Computed values

crystal, system, functional, remark, Fermi level above the amorphous Si3N4 VBM at which charge states 0 and -2 have equal formation energy [eV]
near-interfacial O_i defect in a SiO2/Si3N4 stack, "1.4 Å into the amorphous Si3N4 from interface 2, bonded to 2 Si at charge +2, bonded to 2 Si at charge -2", HISS, one site in one model; its depth differs with its charge; the same calculation in HSE06 missed its lab check, 2.03